With r2SCAN, we obtain for ZrP2 (Pnma) an elastic tensor component C44 of 54.2 GPa, an elastic tensor component C55 of 93.1 GPa and an elastic tensor component C66 of 109 GPa.
With r2SCAN, we obtain for HgGd (No. 221) an elastic tensor component C11 of 88.9 GPa, an elastic tensor component C12 of 57.8 GPa and an elastic tensor component C44 of 34.9 GPa.
Calculations on Hf3ScSi4 (No. 6) with r2SCAN yield an elastic tensor component C11 of 298 GPa, an elastic tensor component C12 of 76.3 GPa, an elastic tensor component C13 of 81.2 GPa, an elastic tensor component C22 of 234 GPa, an elastic tensor component C23 of 119 GPa and an elastic tensor component C33 of 222 GPa.
Calculations on ZnP2N4 (R-3) with r2SCAN yield an elastic tensor component C11 of 372 GPa, an elastic tensor component C12 of 177 GPa, an elastic tensor component C13 of 113 GPa, an elastic tensor component C33 of 487 GPa, an elastic tensor component C44 of 92.7 GPa and an elastic tensor component C14 of 3.2 GPa.
Calculations on Cu3ScY (No. 63) with r2SCAN yield an elastic tensor component C11 of 97.3 GPa, an elastic tensor component C12 of 65.1 GPa, an elastic tensor component C13 of 69.1 GPa, an elastic tensor component C22 of 134 GPa, an elastic tensor component C23 of 93.2 GPa and an elastic tensor component C33 of 130 GPa.
Calculations on Bi5SrO9 (No. 1) with r²SCAN+rVV10 yield an elastic tensor component C11 of 79.2 GPa, an elastic tensor component C12 of 54.1 GPa, an elastic tensor component C13 of 42.8 GPa, an elastic tensor component C22 of 116 GPa, an elastic tensor component C23 of 21.5 GPa and an elastic tensor component C33 of 85.7 GPa.
With r2SCAN, we obtain for CuAl2P4O14 (No. 14) an elastic tensor component C46 of 12.0 GPa.
With r2SCAN, we obtain for Cu6GaAl (Pmm2) an elastic tensor component C11 of 272 GPa, an elastic tensor component C12 of 88.3 GPa, an elastic tensor component C13 of 99.4 GPa, an elastic tensor component C22 of 215 GPa, an elastic tensor component C23 of 145 GPa and an elastic tensor component C33 of 205 GPa.
Calculations on Rh3Ni3Ti2 (No. 47) with r2SCAN yield an elastic tensor component C11 of 336 GPa, an elastic tensor component C12 of 159 GPa, an elastic tensor component C13 of 186 GPa, an elastic tensor component C22 of 327 GPa, an elastic tensor component C23 of 169 GPa and an elastic tensor component C33 of 318 GPa.
With r2SCAN, we obtain for Au8ZnGa2 (P-1) an elastic tensor component C11 of 170 GPa, an elastic tensor component C12 of 121 GPa, an elastic tensor component C13 of 114 GPa, an elastic tensor component C22 of 125 GPa, an elastic tensor component C23 of 112 GPa and an elastic tensor component C33 of 171 GPa.
With r2SCAN, we obtain for CaCu2O4 (Pmna) an elastic tensor component C44 of 62.4 GPa, an elastic tensor component C55 of 40.9 GPa and an elastic tensor component C66 of 19.3 GPa.
Calculations on Y8CAs3Te4 (No. 166) with r²SCAN+rVV10 yield an elastic tensor component C11 of 146 GPa, an elastic tensor component C12 of 38.2 GPa, an elastic tensor component C13 of 51.6 GPa, an elastic tensor component C33 of 131 GPa, an elastic tensor component C44 of 61.3 GPa and an elastic tensor component C14 of -18.2 GPa.